Computed values

| crystal | space group | theory | result |
|---|---|---|---|
| MnF4 | I41/a | r2SCAN+U | density-of-states mass of conduction electrons 7.0 m_0; effective density of states for electrons at T = 300 K 4.7e+20 cm^-3; splitting between the lowest CB and the next like-spin CB 0.00 eV; hole effective mass mh* 23 m_0; hole DOS mass mdh 11 m_0; valence band effective density of states Nv at 300 K 9.7e+20 cm^-3 |
| Rb2HgF8 | C2/m | r2SCAN | density-of-states mass of conduction electrons 24 m_0; effective density of states for electrons at T = 300 K 2.9e+21 cm^-3; splitting between the lowest CB and the next like-spin CB 0.29 eV; hole DOS mass mdh 27 m_0; valence band effective density of states Nv at 300 K 3.5e+21 cm^-3; valence-band separation Ev1 − Ev2 within the VBM spin channel 0.26 eV |